Calculated properties

Compound	Case	Method	Remark	log10 uptake-rate ratio, Cu(111) over HfO₂, at 350 °C (lower bound)	Upper limit of log10(R_Cu(111)/R_HfO₂) for uptake at 350 °C
clean Cu(111) compared with amorphous HfO₂ with an OH density of 6.7 nm⁻²	initial uptake of tetrakis(tert-butoxo)hafnium after the inhibitor 3-hexyne (100 Pa; a full layer wherever it stays), precursor pressure of 10 Pa	transition-state theory on rev-vdW-DF2//r²SCAN+rVV10 (no better than guessing on published processes)	this method missed its lab check on sticking probabilities; first steps on ideal surfaces, not a film's selectivity; one patch of a glass that a learned potential made; the limits are for a further step that takes 1 s or no time; this approach missed its lab check on selectivity; uptake on Cu(111) is rough	-9.4	-5.1